First-principles data

Formula & Symmetry & Theory & Remark & Result \\
\hline
C16 Zr2Ni & I4/mcm & r2SCAN meta-GGA & - & average Bader volume of Zr 18.4 Å^3; average Bader volume of Ni 18.2 Å^3 \\
BaPd$_{2}$GeAs & I4/mmm & r2SCAN meta-GGA & - & absorption cross section per unit volume of a small sphere in water from 400 to 700 nm 26 μm²/μm³; absorption cross section per unit volume of a small sphere in water from 700 to 1350 nm 8.1 μm²/μm³ \\
Ba(BF$_{4}$)$_{2}$ & C2/m & r2SCAN meta-GGA & - & heat of formation -3.50 eV/atom \\
ScMgCu$_{2}$ & P6$_{3}$/mmc & r2SCAN meta-GGA & metallic, and in good metals electrons carry most of the heat & electronic thermal conductivity from the Wiedemann–Franz law at 300 K 35 W m⁻¹ K⁻¹; ratio of bulk to shear moduli (K/G) 2.35; speed of longitudinal sound waves 5.24 km/s; transverse elastic wave velocity v$_{t}$ 2.73 km/s; Debye-averaged speed of sound 3.06 km/s; Debye temperature 357 K; minimum lattice contribution to the thermal conductivity 0.92 W m⁻¹ K⁻¹ \\
Hg$_{2}$In$_{3}$TiCl$_{6}$ & C2/m & r²SCAN+U+rVV10 & - & net magnetic moment μ 0.08 μB/atom \\
Y$_{2}$NiPt$_{3}$Ge$_{4}$ & P$\bar{4}$m2 & r2SCAN meta-GGA & - & average Bader volume of Y 15.5 Å^3; average Bader volume of Ni 14.3 Å^3; average Bader volume of Pt 23.5 Å^3; average Bader volume of Ge 15.8 Å^3 \\
WIr$_{2}$Al$_{8}$ & Immm & r2SCAN meta-GGA & - & avg. Bader charge (W) -3.39 e; avg. Bader charge (Ir) -5.01 e; avg. Bader charge (Al) 1.68 e \\
Ca$_{2}$IrGa$_{3}$ & P6$_{3}$/mmc & r2SCAN meta-GGA & - & absorptive part ε$_{2}$ of the interband dielectric function averaged from 800 to 2500 nm 25 \\
MnFeSn4 & I4/mcm & r2SCAN meta-GGA & - & 5p-projected electron count per Sn site in the occupied bands 2.7; DOS-weighted average of E − E$_{F}$ over occupied Sn 5p states -3.63 eV \\
Ba$_{4}$Rh$_{3}$C$_{5}$ & C2/m & r2SCAN meta-GGA & - & real part of the dielectric constant at a wavelength of 633 nm 7.3; optical dielectric constant (imaginary part, 633 nm) 7.6 \\
Cs2CuF4 & I4/mmm & r²SCAN shifted to the HSE06 gap & - & static refractive index n(0) 1.42; high-frequency dielectric constant 2.02; refractive index at 589 nm 1.43; optical anisotropy Δn in the long-wavelength limit 0.020; birefringence value (Δn) at λ = 589 nm 0.022; V$_{d}$ 83 \\
Y$_{4}$Mg$_{3}$Rh & P4/mmm & r2SCAN meta-GGA & - & heat of formation -0.29 eV/atom \\